Calculated properties

With DFT-r2SCAN, we obtain for the (1 0 0) Au<sub>5</sub>Ag<sub>4</sub> surface in I4/mmm, tetragonal (13.0 Å film) a surface energy per unit area of 1.12 J/m2.
Calculations on the (0 1 0) Be<sub>2</sub>Zn<sub>3</sub>SSe<sub>4</sub> surface in Cm, monoclinic (3.8 Å film) with HISS (remark: doubtful: it includes the strain energy of another functional's geometry) yield a surface energy per unit area of 0.31 J/m2.
Calculations on the (0001) TiMo<sub>4</sub> surface in R-3m, rhombohedral (4.5 Å film) with DFT-HSE06 (remark: doubtful: it includes the strain energy of another functional's geometry) yield a surface energy per unit area of 3.08 J/m2.
Calculations on the (001) surface of Co5Pt2 in C2/m (11.4 Å film) with HSEsol (remark: doubtful: it includes the strain energy of another functional's geometry) yield a surface energy per unit area of 1.84 J/m2.
Calculations on the (1 0 0) Ca<sub>2</sub>MgNi<sub>2</sub> surface in Immm, orthorhombic (6.2 Å film) with PET-OMat-S (machine-learned potential) yield a surface energy per unit area of 0.89 J/m2.
Calculations on the (1 0 1) Nb<sub>5</sub>Al<sub>3</sub> surface in I4/mcm, tetragonal (11.3 Å film) with vdW-DF3-opt2 (remark: doubtful: it includes the strain energy of another functional's geometry) yield a surface energy per unit area of 2.34 J/m2.
With PET-MAD-S 1.6 (machine-learned potential), we obtain for the (0 0 1) Ba<sub>2</sub>SrS<sub>3</sub> surface in Immm, orthorhombic (13.2 Å film) a surface energy per unit area of 0.72 J/m2.
With r²SCAN+SOC, we obtain for the (1 1 0) MoCu<sub>4</sub> surface in I4/mmm, tetragonal (3.6 Å film) (remark: doubtful: it includes the strain energy of another functional's geometry) a surface energy per unit area of 1.90 J/m2.
Calculations on the (001) surface of HfNb2Sb in Cmcm (3.6 Å film) with r²SCAN+SOC (remark: doubtful: it includes the strain energy of another functional's geometry) yield a surface energy per unit area of 1.92 J/m2.
With r²SCAN+SOC, we obtain for the (1 1 0) Mg<sub>2</sub>AuAg surface in Fm-3m, cubic (9.2 Å film) (remark: doubtful: it includes the strain energy of another functional's geometry) a surface energy per unit area of 0.97 J/m2.
With DFT-PBEsol, we obtain for the (11-20) IrCo<sub>4</sub>Ni<sub>2</sub> surface in R3m, rhombohedral (5.1 Å film) a surface energy per unit area of 2.75 J/m2.
Calculations on the (010) surface of La2NiSn4 in Amm2 (9.0 Å film) with DFT-PBEsol yield a surface energy per unit area of 1.14 J/m2.